Simulation summary

- half-monolayer (2×1) phase of O in triply coordinated sites on Mo(110), surface Mo atom (bonded to 2 O and 10 Mo, and to O of the adsorbate; 1.1 Å below the adsorbate-free surface's top heavy atom) beside intact adsorbed Hf(OMe)4, at a coverage of 0.89/nm²: RPBE ΔSCF on r2SCAN+rVV10 geometries (remark: its lab check passed, but had no case like this) binding energy of the Mo 3d5/2 photoemission line (zero at the Fermi level, calibrated using one measured line) 228.28 eV, ΔBE(Mo 3d5/2) vs. the substrate peak 0.38 eV